Simulation summary

r2SCAN+U gives In2V2O7 (space group P-1) a density of 5.01 g/cc. r2SCAN+rVV10 predicts that Mg2In2Te5 (space group C2) has a density of 4.84 g/cc, an energy above the lowest-energy combination of other phases of 21 meV/atom and a cohesive energy (E_coh) of 3.06 eV per atom. r2SCAN+rVV10 gives CrAu4 (space group I4/m) a density of 16.64 g/cc, an energy above the lowest-energy combination of other phases of -4 meV/atom, a cohesive energy (E_coh) of 3.87 eV per atom and a total DOS at the Fermi energy of 0.25 per eV per atom. DFT-r2SCAN gives Y3AgS (space group Pnma) a density of 5.28 g/cc, an energy above the lowest-energy combination of other phases of 31 meV/atom, a cohesive energy (E_coh) of 4.66 eV per atom and a total DOS at the Fermi energy of 0.55 per eV per atom. r2SCAN+U gives ordered CrW0.125Mo0.875F6 (space group R-3) a density of 4.40 g/cc and an energy above the lowest-energy combination of other phases of 0 meV/atom. r2SCAN+rVV10 gives TiAl31Bi16Sb16 (space group C2) a density of 5.25 g/cc, an energy above the lowest-energy combination of other phases of 57 meV/atom and a cohesive energy (E_coh) of 3.32 eV per atom. r2SCAN+rVV10 predicts that Zr3AlO (space group Cmcm) has a density of 6.14 g/cc, an energy above the lowest-energy combination of other phases of 4 meV/atom, a cohesive energy (E_coh) of 6.35 eV per atom and a total DOS at the Fermi energy of 0.48 per eV per atom. r2SCAN+U gives Sr2Mn(PO4)(P2O7) (space group P2_1/c) a density of 3.85 g/cc and an energy above the lowest-energy combination of other phases of -7 meV/atom. DFT-r2SCAN gives Ti2TaTl (space group P4/mmm) a density of 10.77 g/cc, an energy above the lowest-energy combination of other phases of 18 meV/atom, a cohesive energy (E_coh) of 4.86 eV per atom and a total DOS at the Fermi energy of 0.74 per eV per atom. DFT-r2SCAN gives 1T-VSe2 (space group P-3m1) a density of 5.36 g/cc, an energy above the lowest-energy combination of other phases of 14 meV/atom, a cohesive energy (E_coh) of 4.08 eV per atom and a total DOS at the Fermi energy of 0.43 per eV per atom. r2SCAN+rVV10 predicts that HgCd2 (space group I4/mmm) has a density of 10.66 g/cc, an energy above the lowest-energy combination of other phases of -2 meV/atom, a cohesive energy (E_coh) of 1.15 eV per atom and a total DOS at the Fermi energy of 0.27 per eV per atom. r2SCAN+rVV10 gives orthorhombic LiInS2 a density of 3.43 g/cc, an energy above the lowest-energy combination of other phases of -48 meV/atom and a cohesive energy (E_coh) of 3.72 eV per atom. In the lab, LiInS2 (Pna21) shows a density of 3.52 g/cm³ (single crystal, as-grown, yellowish). r2SCAN+rVV10 predicts that Ga8BiAs7 (space group F-43m) has a density of 5.70 g/cc, an energy above the lowest-energy combination of other phases of 37 meV/atom and a cohesive energy (E_coh) of 3.36 eV per atom. r2SCAN+U gives La16YNi7Ir8O48 (space group P-1) a density of 8.26 g/cc, an energy above the lowest-energy combination of other phases of 12 meV/atom and a total DOS at the Fermi energy of 0.15 per eV per atom. DFT-r2SCAN gives TiO2 (space group P3_221) a density of 2.46 g/cc, an energy above the lowest-energy combination of other phases of 135 meV/atom and a cohesive energy (E_coh) of 6.65 eV per atom. When TiO2 (phase not stated) is measured, the cohesive energy is 6.45 eV per atom (heats of formation). When TiO2 (rutile, P42/mnm) is measured, the density is 4.26 g/cm³ (specific gravity). DFT-r2SCAN predicts that CdAl4Sb4S (space group R3m) has a density of 4.29 g/cc, an energy above the lowest-energy combination of other phases of 9 meV/atom and a cohesive energy (E_coh) of 3.24 eV per atom. DFT-r2SCAN predicts that TlCu4Te3 (space group P4/mmm) (no spin) has a density of 6.16 g/cc, a cohesive energy (E_coh) of 3.13 eV per atom and a total DOS at the Fermi energy of 0.264 per eV per atom. DFT-r2SCAN predicts that Co17Ni12 (space group I-43m) has a density of 9.02 g/cc, an energy above the lowest-energy combination of other phases of 100 meV/atom, a cohesive energy (E_coh) of 4.59 eV per atom and a total DOS at the Fermi energy of 0.85 per eV per atom. r2SCANh predicts that Cu16InB15Se32 (space group I-4) has a density of 5.73 g/cc and an energy above the lowest-energy combination of other phases of 20 meV/atom. r2SCAN+rVV10 predicts that Pr2C2S (space group C2/c) has a density of 5.67 g/cc, an energy above the lowest-energy combination of other phases of -22 meV/atom and a total DOS at the Fermi energy of 0.26 per eV per atom. r2SCAN+rVV10 gives SrZnSe2 (space group I-42d) a density of 4.98 g/cc, an energy above the lowest-energy combination of other phases of 154 meV/atom and a cohesive energy (E_coh) of 3.71 eV per atom. DFT-r2SCAN predicts that KPt3Si (space group P6/mmm) has a density of 11.83 g/cc, an energy above the lowest-energy combination of other phases of 45 meV/atom, a cohesive energy (E_coh) of 5.06 eV per atom and a total DOS at the Fermi energy of 0.26 per eV per atom. DFT-r2SCAN predicts that Hf3N2 (space group P-3m1) has a density of 13.54 g/cc, an energy above the lowest-energy combination of other phases of 98 meV/atom, a cohesive energy (E_coh) of 7.24 eV per atom and a total DOS at the Fermi energy of 0.51 per eV per atom. DFT-r2SCAN gives OsCu48Sn15 (space group Fmm2) a density of 9.35 g/cc, an energy above the lowest-energy combination of other phases of 61 meV/atom, a cohesive energy (E_coh) of 3.75 eV per atom and a total DOS at the Fermi energy of 0.33 per eV per atom.